First-principles data

Formula	System	Functional	Remark	Eth (thermochemical, 0 K) [eV]
dissociative ionization of gaseous FeO by electron impact to give Fe + O⁺ + 2 e⁻	-	r²SCAN-D4//ωB97X-D3(BJ)	not checked against measurements	18.63
HfCl₄⁻ formation from gaseous HfCl₄(C₂H₄) by electron-induced dipolar dissociation with loss of C₂H₄⁺	-	ωB97M-V//ωB97X-D3(BJ)	not checked against measurements	9.27
the gas-phase dissociative ionization e⁻ + Ta(NtBu)F → TaF + NtBu⁺ (rearranged) + 2 e⁻	-	ωB97M-V//ωB97X-D3(BJ)	not checked against measurements; spin-contaminated	11.75
the gas-phase dissociative ionization e⁻ + GaHEt → GaH⁺ + C2H5 + 2 e⁻	-	r²SCAN-D4//ωB97X-D3(BJ)	not checked against measurements	9.63
gas-phase dissociative ionization e⁻ + RhCp(CO)(PF3) → Rh(CO)(PF3) + Cp⁺ + 2 e⁻	-	PBE0-D3(BJ)//ωB97X-D3(BJ)	not checked against measurements	11.99
gas-phase dissociative ionization e⁻ + NbF4(NHMe) → NbF4⁺ + NHMe + 2 e⁻	-	PBE0-D3(BJ)//ωB97X-D3(BJ)	not checked against measurements	11.39
reaction IrH(CO)₃(g) + e⁻ → IrH(CO)₂(g) + CO⁺(g) + 2e⁻	-	CCSD(T)//ωB97X-D3(BJ)	not checked against measurements	15.88
gas-phase dissociative ionization e⁻ + AlF3(PMe3) → AlF3 + PMe3⁺ + 2 e⁻	-	r²SCAN-D4//ωB97X-D3(BJ)	not checked against measurements	9.11
gas-phase dissociative electron attachment e⁻ + WO(OMe) → WO + OCH3⁻	-	PBE0-D3(BJ)//ωB97X-D3(BJ)	not checked against measurements; a ground state's spin is unsure	3.12
gas-phase ion-pair formation e⁻ + Ru(EtCp)Me → RuMe⁺ + EtCp⁻ + e⁻	-	B2GP-PLYP-D3(BJ)//ωB97X-D3(BJ)	not checked against measurements; a ground state's spin is unsure	9.96
negative-ion formation pathway In(SH) + e⁻ → SH⁻ + In in the gas phase	-	CCSD(T)//ωB97X-D3(BJ)	not checked against measurements	0.94
gas-phase dissociative ionization e⁻ + HfCl3(acac) → HfCl3 + acac⁺ (rearranged) + 2 e⁻	acac: acetylacetonato	PBE0-D3(BJ)//ωB97X-D3(BJ)	not checked against measurements	13.83